zinc-blende SiC, Cu_Si center, 3C polytype, charge -2, spin 1/2, about C1 symmetry, nucleus: C with 4 Si at 1.87 to 1.91 Å, 4.76 Å from the atom with the most spin, the lower in isotropic coupling's size of 2 such
functional: DFT-HSE06
principal ¹³C hyperfine value (smallest in size): 7.45 MHz
principal ¹³C hyperfine value (middle in size): 7.48 MHz
principal ¹³C hyperfine value (largest in size): 12.2 MHz
core-polarization part of the isotropic ¹³C hyperfine coupling: -1.47 MHz

In(CH3)2(NH2) + NH3 → In(CH3)(NH2)2 + CH4 (gas-phase protonolysis)
functional: ωB97M-V//ωB97X-D3(BJ)
Eckart tunneling factor at the highest transition state (100 °C): 8.8
Eckart tunneling factor at the highest transition state (200 °C): 3.2
Eckart tunneling factor at the highest transition state (300 °C): 2.1
Eckart tunneling factor at the highest transition state (400 °C): 1.7

reaction Cu(hfac)(cod)* → Cu(hfac)* + cod* on Al-terminated θ-CuAl2(001) precovered with 1.6 hfac per nm², 1.83 nm² cell, cod: 1,5-cyclooctadiene, hfac: hexafluoroacetylacetonate
functional: RPBE//rev-vdW-DF2
remark: the surface itself rearranges; the layer rearranges into a higher form than its reference, and a lower one may exist; an adsorbed state may be short-lived; it may split as it lands; the barrier may be far too high, as the path may not begin at the reactant's lowest pose; further bonds break past the saddle; the reactant is unbound in this method, so this means little
activation barrier from the adsorbed reactant: 1.24 eV

H2O* dissociation to OH* and H* on Ir(111) with 1.9 preadsorbed methylcyclopentadienyl groups per nm², 1.61 nm² cell
functional: RPBE//rev-vdW-DF2
remark: it binds differently on the clean surface; the clean surface's cell may differ in width
energy of the transition state less that on the clean surface, both relative to the gas: 0.08 eV

bare θ-TaN(0001), ending in Ta, ordered monolayer of the phosphonic acid C12H27O3P (R-PO(OH)2 → RPO3H* + ½ H2, R = dodecyl), 4.48 molecules per nm², 1 per cell
functional: r²SCAN+rVV10 on rev-vdW-DF2 geometries
remark: not checked against measurements
work function of the uncoated surface: 5.25 eV

amorphous Ga-Zn mixed oxide with a molar Ga-to-Zn ratio of 5:1, O atom (bonded to 3 Ga; 3.73 Å from the defect) at interstitial H (charge -1; as a hydroxyl; nearest metals Ga at 2.3 Å, Ga at 2.5 Å, Ga at 2.6 Å, Zn at 2.7 Å and Ga at 2.9 Å)
functional: HSE06 on r²SCAN geometries
remark: such values missed their lab check; a learned potential made the glass; metals trap two of the electrons
quadrupole coupling C_Q of ¹⁷O: 5.74 MHz

gas-phase dissociative electron attachment e⁻ + SiMe2F(NHSiMe3) → SiMe2(NHSiMe3) + F⁻
functional: CCSD(T)//ωB97X-D3(BJ)
remark: not checked against measurements
thermochemical threshold energy at 0 K: 3.63 eV

parallel bilayer of H-WTe2 on GaS midway between AbbA BcB and AbbA CaC stacking, sites lettered from the bottom, anions in capitals, strained to a common lattice
functional: r²SCAN+rVV10
remark: not checked against measurements
energy relative to AbbA BcB stacking: 8.19 meV per unit cell
interlayer spacing between the facing atomic planes: 3.534 Å
electrostatic potential step (vacuum above minus below): -17.4 mV